Simulation summary

According to HSE, ZnSn₂O₅ (zinc tin oxide) (Pmn2₁, orthorhombic) has an E_form of -1.63 eV per atom.
According to r2SCAN+rVV10, TlCu₂S₂ (thallium copper sulfide) (I4/mmm, tetragonal) has a bulk modulus B of 52 GPa.
At the r2SCAN+rVV10 level, the (010) nitrosyl fluoride surface (Pnma, orthorhombic) shows a surface energy σ of 0.14 J/m2.
At the r²SCAN level, the (100) spinel MgNi₂O₄ surface shows a work function Φ of 5.38 eV.
According to DD-r2SCANH with spin-orbit coupling, Li3Zr2TiRh3Sn2Ge (Imm2) has an E_g^dir − E_g (DD-r2SCANH) of 0.03 eV.
At the Boltzmann equation in the hybrid HSE06, with Pt's mass set to 55 level, Pt2SnO6 (C2/m) (temperature: 300, mass of: Pt, mass: 55.0) shows a coherence fraction κ_C/κ_L at 300 K (HSE06 phonon BTE, one element's mass changed) of 0.29 %, a 4ph share of the total scattering rate of heat-carrying phonons at 300 K (HSE06 phonon BTE, mass substitution on one element) of 6.9 %, a median mean free path for heat conduction at 300 K from the phonon Boltzmann equation with HSE06 and a modified mass for one element of 113.4 nm, a κ_L along a at 300 K (HSE06 BTE, one element's mass changed) of 36.81 W/(m·K), a κ_ph,b (300 K, HSE06 BTE, modified mass for one atomic species) of 97.87 W/(m·K) and a κ_lat,c (300 K, BTE, HSE06, mass substitution on one element) of 30.06 W/(m·K).
At the the Bethe-Salpeter equation (on r2SCAN's bands, from G0W0's gap) level, Rb₃SbF₆ (P2₁/c, monoclinic) (gap: G0W0) shows a calculated excitation energy of the lowest bright exciton (using the G0W0 quasiparticle gap) of 5.41 eV.
According to HSE, RbGdTi₂O₆ (rubidium gadolinium titanium oxide) (Cmc2₁, orthorhombic) has an atomic volume of 12.8 Å^3/atom.